Simulation summary

When Al4GaScIn2N8 in Cm is calculated with PET-OMAD-S+D3(BJ) (machine-learned potential), the aggregate shear-wave velocity V_S is 3.913 km s⁻¹ and the Θ_D (elastic) is 569.1 K.